Compound	Space group	Method	Result
Cu₃AgZn₂Si₂S₈	P1, #1	hybrid DFT (HSE06)	mean nearest-neighbour (NN) distance of silver for a coordination number of 4 2.508 Å
CuAg₃In₄Te₈	Cm, #8	DFT (r2SCAN)	mean nearest-neighbour (NN) distance of silver for a coordination number of 4 2.785 Å; mean nearest-neighbour (NN) distance of copper for a coordination number of 4 2.596 Å
CuAgCd4Ga2Se8	Pm	hybrid DFT (HSE06)	mean nearest-neighbour (NN) distance of silver for a coordination number of 4 2.659 Å; mean nearest-neighbour (NN) distance of copper for a coordination number of 4 2.495 Å
AgSbO₂	P2₁/m, #11	DFT (PBEsol)	mean nearest-neighbour (NN) distance of silver for a coordination number of 4 2.386 Å
CuAg2TaSSe3	Cm	DFT (r2SCAN)	mean nearest-neighbour (NN) distance of silver for a coordination number of 4 2.625 Å; mean nearest-neighbour (NN) distance of copper for a coordination number of 4 2.392 Å
Cu₅AgZnO₈	Immm, #71	DFT (r2SCAN)	mean nearest-neighbour (NN) distance of silver for a coordination number of 4 2.076 Å
Ag₂GeS₃	Cc, #9	DFT (r2SCAN)	mean nearest-neighbour (NN) distance of silver for a coordination number of 4 2.554 Å
CuAgSnS₂Se	P2₁, #4	DFT (r2SCAN)	mean nearest-neighbour (NN) distance of silver for a coordination number of 4 2.594 Å; mean nearest-neighbour (NN) distance of copper for a coordination number of 4 2.330 Å
LiAg₃Cu₂P₂S₈	C2, #5	hybrid DFT (HSE06)	mean nearest-neighbour (NN) distance of silver for a coordination number of 4 2.582 Å; mean nearest-neighbour (NN) distance of lithium for a coordination number of 4 2.426 Å
Ba₃Ag₄In₂	C2/m, #12	DFT (r2SCAN)	mean nearest-neighbour (NN) distance of silver for a coordination number of 4 3.040 Å